Computed values

[PBEsol] Ni-doped Σ17(530)[001] symmetric tilt grain boundary in bcc Mo, solute coverage 1.15 atoms/nm² (remark: the same calculation in r2SCAN missed its lab check): minimum segregation energy over all sites, relative to the most stable bulk Mo site (negative if bound) = -1.16 eV
[r²SCAN] amorphous InZnO_x (In/Zn = 2/1), O atom (neighbours In at 2.09 Å (which has 5 O), In at 2.16 Å (5 O), In at 2.23 Å (5 O), In at 2.25 Å (6 O); 2.48 Å from the defect) at an O vacancy holding one H (charge +1; as H on metal; the missing O was bonded to 3 In and 1 Zn; nearest metals Zn at 2.0 Å, In at 2.1 Å, In at 2.2 Å, In at 2.8 Å and In at 3.5 Å) (remark: such values missed their lab check; a learned potential made the glass): nuclear quadrupole coupling constant C_Q of ¹⁷O = -1.93 MHz, quadrupolar asymmetry parameter η_Q = 0.48